* homogeneous gas-phase protolytic reaction between SiHBr3 and H2 producing SiH2Br2 and HBr: ωB97X-D3(BJ) Si-H distance (new bond in the first product) 1.47 Å, Si-H Mayer bond order (new bond in the first product) 0.95, Hirshfeld charge on the Si in the first product 0.30 e, H-Br distance (new bond in the second product) 1.42 Å, H-Br Mayer bond order (new bond in the second product) 0.99
* second transition state in the aqueous cleavage of the Si-H bond of SiH2(GeH3)-H (a cluster model of SiGe) by HF2⁻ with NH4⁺, 3 further explicit waters, etchant at 1 mol/L, its parts already together, associative path; at this point: Si-H breaks and H transfer: B3LYP-D4/C-PCM Si-H distance (bond to the leaving group) 1.831 Å, magnitude of the imaginary frequency 513 cm-1
* reactant complex of the gas-phase abstraction SiH(N(CH3)2)3 + Br → Si(N(CH3)2)3 + HBr, spin-1/2 state: ωB97X-D3(BJ) Si-H distance (bond that the reaction breaks) 1.48 Å, Si-H Mayer bond order (bond that the reaction breaks) 1.00, Br-H distance (bond that the reaction forms) 3.13 Å, Br-H Mayer bond order (bond that the reaction forms) 0.00
* the gas-phase oxidative addition RhCl3 + SiHCl3 → RhH(SiCl3)Cl3: ωB97X-D3(BJ) Si-H distance (reacting bond in the second reactant) 1.47 Å, Si-H Mayer bond order (reacting bond in the second reactant) 0.94, Hirshfeld charge on the Si in the second reactant 0.35 e
* the intermediate in the aqueous oxidation of the Si-H bond of Si(OSiH3)2(SiH3)-H (a cluster model of silicon's native oxide) by H2SO5, 3 further explicit waters, etchant at 1 mol/L, its parts already together, multistep oxidation; at this point: adduct: B3LYP-D4/C-PCM (remark: a structure keeps a stray imaginary mode) Si-H distance (bond to the leaving group) 1.470 Å
* intermediate in the aqueous oxidation of the Si-H bond of Si-H at a corner of a ten-atom cage cut from silicon and capped with H, as on a (111) face (a cluster model of silicon) by H2O2 with NH3, 3 further explicit waters, etchant at 1 mol/L, its parts already together, multistep oxidation; at this point: adduct: B3LYP-D4/C-PCM Si-H distance (bond to the leaving group) 1.499 Å, Si-O distance (new bond) 1.985 Å, angle between the new bond and the bond to the leaving group 86 degrees
* first transition state in the aqueous cleavage of the Si-H bond of Si-H on the dimer of a nine-atom cage cut from Si(100) and capped with H (a cluster model of silicon) by F⁻ with NH4⁺, 3 further explicit waters, etchant at 1 mol/L, its parts already together, associative path; at this point: Si-F forms: B3LYP-D4/C-PCM Si-H distance (bond to the leaving group) 1.485 Å, magnitude of the imaginary frequency 93 cm-1, Si-F distance (forming bond) 2.196 Å, angle between the forming bond and the bond to the leaving group 81 degrees
* the reactant complex of the gas-phase insertion SiH3N(CH3)2 + SiHCl → CH3N(CH3)SiH2SiH2Cl, singlet: ωB97X-D3(BJ) Si-H distance (bond that the reaction breaks) 1.47 Å, Si-H Mayer bond order (bond that the reaction breaks) 0.97, Si-Si distance (bond that the reaction forms) 3.18 Å, Si-Si Mayer bond order (bond that the reaction forms) 0.04, Si-H distance (bond that the reaction forms) 3.31 Å, Si-H Mayer bond order (bond that the reaction forms) 0.00
* second intermediate in the aqueous cleavage of the Si-H bond of SiH(SiH3)F-H (a cluster model of silicon) by OH⁻, 3 further explicit waters, etchant at 1 mol/L, associative path; at this point: with the bond broken and a new group on the center: B3LYP-D4/C-PCM Si-H distance (bond to the leaving group) 3.386 Å, Si-O distance (new bond) 1.618 Å, angle between the new bond and the bond to the leaving group 36 degrees
* third intermediate in the aqueous cleavage of the Si-H bond of SiH2(NH2)-H (a cluster model of hydrogen-rich nitride or polysilazane) by OH⁻, 3 further explicit waters, etchant at 1 mol/L, associative path; at this point: adduct: B3LYP-D4/C-PCM Si-H distance (bond to the leaving group) 1.552 Å
* SiH(NH2)2–H in an aqueous environment, dash indicates the target bond, before onset of attack: B3LYP-D4/C-PCM Si-H distance (bond to the leaving group) 1.483 Å
* first transition state in the aqueous cleavage of the Si-H bond of SiH(OH)2-H by HF2⁻, 3 further explicit waters, etchant at 1 mol/L, associative path; at this point: Si-F forms: B3LYP-D4/C-PCM Si-H distance (bond to the leaving group) 1.471 Å, magnitude of the imaginary frequency 92 cm-1, Si-F distance (forming bond) 2.243 Å, angle between the forming bond and the bond to the leaving group 79 degrees